DFT results

When the reaction C2H3O2* + H2 → AcOH + H* at a full inhibitor layer of acetic acid (bound by AcOH → C2H3O2* + ½ H2; 6.7 per nm²) on Cu(111) (clean surface) (lateral cell area 1.48 nm², under 10 Pa of gas) is calculated with transition-state theory on r2SCAN+rVV10 (remark: this method missed its lab check on layers' densities and losses; other bonds change too), the Arrhenius activation energy for product desorption into the gas phase at 250 °C is 0.63 eV, the log₁₀ of the Arrhenius prefactor for desorption of the gaseous reaction product, in s⁻¹, at 250 °C is 17.5 and the log10 of the rate coefficient for desorption of the gaseous product in s⁻¹ at 250 °C is 11.4.

When the perfect dislocation of 60° character in InAs (space group F-43m) (Burgers vector 1/2⟨110⟩, line along ⟨110⟩, glide plane (111), core structure: glide set, with a 5/7 ring and a single period, dipole array with cores 21 Å apart) is calculated with r2SCAN (remark: the same calculation in HSE06 missed its lab check; the cell has little or no gap, so it may not be converged), the energy of the highest occupied state above the bulk valence band maximum, taken over both cores, for a bulk band gap of 0.08 eV is 0.16 eV and the energy of the lowest empty state with respect to the top of the bulk valence band, taken over both cores, at a bulk energy gap of 0.08 eV is 0.21 eV.

When the recoil ejection of F from the surface of TiN (100) (bare starting surface, added fluorine coverage 22.4 nm⁻²) (T = 0 K, cell area A = 0.71 nm², outward recoil ⊥ surface, outermost F bound to 1 surface Ti) is calculated with r2SCAN+rVV10 on r2SCAN geometries (remark: not checked against measurements), the unrelaxed removal energy of neutral F (all atoms fixed) is 5.42 eV.

We ran r2SCAN on r2SCAN+rVV10 geometries on a Si atom (bonded to 3 H and N) of intact adsorbed SiH3(NEt2) on bare RuAl(110) (coverage 1.00 per nm²) (remark: at best metastable, as a reacted form is lower) and found that its atoms-in-molecules (AIM) charge on Si in the ground state is 2.72 e.

We ran scalar-relativistic LDA on an isolated pair of neutral He and B atoms (lowest electronic state found, relative to the separate atoms) (remark: not checked against measurements) and found that its pair potential V(r) at r = 0.05 Å is 2224.6 eV, its pair potential V(r) at r = 0.07 Å is 1446.4 eV, its pair potential V(r) at r = 0.1 Å is 892.2 eV, its pair potential V(r) at r = 0.125 Å is 649.8 eV, its pair potential V(r) at r = 0.15 Å is 496.3 eV and its pair potential V(r) at r = 0.2 Å is 316.4 eV.

We ran r2SCAN + T-matrix on a copper-on-silicon substitution (Cu_Si) in β-SiC (charge q = 0, 2S = 3) (remark: not checked against measurements; leaves out scattering by the defect's spin or reorientation) and found that its resonance frequency for phonon scattering is 5.2 THz.

We ran rev-vdW-DF2 on CO2(ads) on Si-terminated t-MoSi2(112) (O precoverage = 7.3 nm⁻²) (1.24 nm² surface supercell) (remark: the surface itself rearranges; the layer rearranges into a lower form than its reference; the layer has a lower arrangement that the search missed; may include a further rebuilding of the surface) and found that its net charge of the adsorbed species by Bader analysis is -1.76 e, its work function shift upon adsorption is 0.24 eV and its highest harmonic wavenumber of the adsorbate is 1306 cm⁻¹.

When the reaction SiH2CH3* → CH3* + SiH2* on Si-terminated CoSi2(111) is calculated with r2SCAN+rVV10//rev-vdW-DF2 (remark: the same calculation in rev-vdW-DF2 missed its lab check), the activation energy from the adsorbed reactant is 0.61 eV.